## CH3CHI on EtCp-precovered Rh(111) (1.9 EtCp/nm²), 1.57 nm² surface supercell
rev-vdW-DF2 results
remark: this method missed its lab check on clean surfaces
formation energy relative to CH4(g), HI(g) and H2(g): 0.95 eV

## SiI2N(CH3)2* on TiSi2(131) (C54 phase, Si/Ti termination, cell with a < b < c)
r2SCAN+rVV10//rev-vdW-DF2 results
remark: the same calculation in rev-vdW-DF2 missed its lab check; an adsorbate has partly split; some starts fell apart, so it may be short-lived
ΔE_f (references: CH4(g), NH3(g), SiH4(g), HI(g), H2(g)): -2.47 eV

## V_Si near the interface of SiO2 on strain-relaxed Si0.25Ge0.75(001), 1.0 Å into the Si0.25Ge0.75 from interface 1, at a site bonded to 1 Ge + 1 O + 2 Si, Fermi level at the VBM of Si0.25Ge0.75, against Si
r2SCAN results
remark: one site in one model; includes a wider rearrangement of the stack; not converged with the cell's size; not checked against measurements
defect formation energy in charge state -2: 2.92 eV

## TaCp(NH) adsorbed on N-terminated ε-TaN(10-11)
RPBE//rev-vdW-DF2 results
remark: the same calculation in rev-vdW-DF2 missed its lab check
E_f (vs. Ta(s), CH4(g), NH3(g), H2(g)): 4.29 eV

## interstitial O in amorphous Ga-Zn oxide (Ga:Zn = 2:1), at a site where it rests at charge 0 as a peroxide ion, with O bonded to Ga at 1.95 Å, Zn at 2.03 Å, Ga at 2.03 Å, and O bonded to Ga at 1.99 Å, Zn at 2.22 Å, Fermi level at the conduction band minimum, against ½O2
DD-PBE0 results
remark: a learned potential made the glass; not checked against measurements, and a related check on crystals missed; one site in one model
formation energy in charge state 0: 1.47 eV

## Ge on Si's site near the interface of amorphous SiO2 on amorphous InGaZnO4, 2.4 Å into the amorphous SiO2 from interface 2, at a site bonded to 4 O, Fermi level at the VBM of amorphous InGaZnO4, against Ge and Si
HISS results
remark: one site in one model; not checked against measurements
defect formation energy in charge state 0: 3.86 eV

## V_N near the SiO2/GaN interface on the polar faces of GaN, 1.3 Å into the GaN from interface 1, the Ga face, (0001), of GaN against SiO2, at a site bonded to 4 Ga, Fermi level at the VBM of GaN, against N2 molecules
HISS results
remark: one site in one model; the defect moves or rebonds away from this site; includes a wider rearrangement of the stack; a lower state of another sort isn't counted; not converged with the cell's size; not checked against measurements
defect formation energy in charge state +3: -4.47 eV

## hydrogen interstitial (H_i) in amorphous In-Sn oxide with In:Sn = 1:1, averaged across sites, E_F at the CBM, relative to half the H2 energy
HSE06 (relaxed in HSE06) results
remark: a learned potential made the glass; not checked against measurements
formation energy in charge state +1: -1.26 eV
E_f (q = -1, hydride only at q = -1): 1.67 eV

## an O vacancy holding one H in amorphous In-Ga-Sn-Zn oxide (In:Ga:Sn:Zn = 2:1:1:2), mean over sites, Fermi level at the conduction band minimum, against ½O2 and ½H2
DD-PBE0 results
remark: a learned potential made the glass; not checked against measurements
formation energy in charge state +1: 3.31 eV

## interstitial O near the interface of orthorhombic Hf0.5Zr0.5O2(100) on amorphous SiO2, 0.4 Å into the orthorhombic Hf0.5Zr0.5O2 from interface 1, bonded to 1 Hf + 2 O at charge +2, bonded to 1 Hf + 1 Si + 1 Zr at charge -2, Fermi level at the VBM of orthorhombic Hf0.5Zr0.5O2, against O2 molecules
HSE06 results
remark: one site in one model; not checked against measurements
defect formation energy in charge state +2: -1.56 eV

## cyclo-CH2CH2CHCHCH adsorbed on Ir(100)
r2SCAN+rVV10//rev-vdW-DF2 results
remark: the same calculation in rev-vdW-DF2 missed its lab check
ΔE_f [CH4(g)/H2(g) reference]: 3.45 eV

## Si vacancy defect near the (111) Si/SiO2 interface, at a depth of 3.8 Å in the Si from interface 2, site bound to 4 Si, Fermi energy at the Si valence band edge, Si as reference state
r2SCAN results
remark: one site in one model; a nearby site is lower; a lower state of another sort isn't counted; includes a wider rearrangement of the stack; the defect moves or rebonds away from this site; not checked against measurements
defect formation energy in charge state 0: 3.68 eV

## interstitial Cu near the interface of amorphous HfO2 on amorphous InGaZn4O7, 1.7 Å into the amorphous InGaZn4O7 from interface 2, bonded to 4 O at charge +3, bonded to 3 O + 2 Zn at charge +1, Fermi level at the VBM of amorphous InGaZn4O7, against fcc Cu
r2SCAN results
remark: one site in one model; includes a wider rearrangement of the stack; not checked against measurements
defect formation energy in charge state +3: -1.98 eV
defect formation energy in charge state +1: -0.19 eV

## surface-bound Ru(CH2C(CH)CH2)(CO)3 on RuAl(110) with mixed aluminum–ruthenium termination
RPBE//rev-vdW-DF2 results
remark: the same calculation in rev-vdW-DF2 missed its lab check; a ligand is bound by another atom than usual
E_f (vs. Ru(s), CH4(g), H2O(g), H2(g)): 9.46 eV

## CH3C(CH)NH2 adsorbed on the Al/Cu-terminated (101) surface of θ-CuAl2
rev-vdW-DF2 results
remark: this method missed its lab check
formation energy relative to CH4(g), NH3(g) and H2(g): 2.49 eV

## HCOO adsorbed on Mo(110) precovered with 1.1 PhMe per nm², 1.75 nm² surface supercell
rev-vdW-DF2 results
remark: this method missed its lab check on clean surfaces
formation energy relative to H2O(g), CH4(g) and H2(g): -0.21 eV

## an O vacancy near the interface of amorphous La2O3 on amorphous HfO2, 3.2 Å into the amorphous HfO2 from interface 2, at a site bonded to 3 Hf, Fermi level at the VBM of amorphous La2O3, against O2 molecules
HSE06 results
remark: one site in one model; not checked against measurements
defect formation energy in charge state +1: 2.73 eV
defect formation energy in charge state 0: 6.19 eV
defect formation energy in charge state -1: 10.23 eV
defect formation energy in charge state -2: 14.43 eV

## V_O near the amorphous-Al2O3/ZnO(11-20) interface, 0.8 Å into the amorphous Al2O3 from interface 2, at a site bonded to 2 Al + 1 Zn, Fermi level at the VBM of ZnO, against O2 molecules
r2SCAN results
remark: one site in one model; includes a wider rearrangement of the stack; not converged with the cell's size; a lower structure may be missing; not checked against measurements
defect formation energy in charge state +2: 2.01 eV

## H adatom on Si-terminated tetragonal WSi2(112) at an initial O coverage of 14.5 nm⁻², 1.24 nm² surface supercell
optB88-vdW//rev-vdW-DF2 results
remark: the same calculation in rev-vdW-DF2 missed its lab check on clean surfaces; the surface itself rearranges; the layer rearranges into a lower form than its reference; may include a further rebuilding of the surface
formation energy E_f with respect to gaseous H2: -0.36 eV
change in adsorption energy relative to the clean surface (positive = weaker binding): 0.22 eV

## AlH(CH3) adsorbate on Ni2Al3(10-11), Al-terminated
rev-vdW-DF2 results
remark: this method missed its lab check
E_f relative to Al(s) and CH4(g): -0.33 eV

## CHCHN adsorbate on NiAl(100), Al-terminated
r2SCAN+rVV10//rev-vdW-DF2 results
remark: the same calculation in rev-vdW-DF2 missed its lab check
formation energy relative to CH4(g), NH3(g) and H2(g): 1.20 eV

## near-interface O_i at the GaN(0001)/Al2O3 interface, 5.4 Å into the GaN from interface 2, the N face, (000-1), of GaN against Al2O3, bonded to 4 Ga at charge +2, bonded to 2 Ga + 1 N at charge 0, Fermi level at the VBM of GaN, against O2 molecules
HSE06 results
remark: one site in one model; includes a wider rearrangement of the stack; the defect moves or rebonds away from this site; not checked against measurements
defect formation energy in charge state +2: -1.20 eV
defect formation energy in charge state +1: 0.20 eV

## molecule of N2 occupying an interstice in an amorphous oxide of Ga and Zn in the atomic ratio 1:1, at a void-edge site hosting molecular N2 at q = 0, one N coordinated to Zn at 2.42 Å, the other not metal-coordinated, E_F = E_C, N2 gas reference
r2SCAN results
remark: a learned potential made the glass; not checked against measurements; without dispersion; one site in one model
formation energy in charge state 0: 0.53 eV

## an O vacancy near the interface of HfO2/SiO2 on Si(001), 0.4 Å into the amorphous SiO2 from interface 3, the second interface of SiO2 with HfO2, at a site bonded to 2 Hf + 1 Si, Fermi level at the VBM of Si, against O2 molecules
HISS results
remark: one site in one model; not converged with the cell's size; not checked against measurements
defect formation energy in charge state +2: 5.99 eV